With DFT-PBEsol, we obtain for zinc blende indium monophosphide (F4̄3m) a mean lattice thermal conductivity at 300 K with a single isotope of each element of 63.75 W/(m K).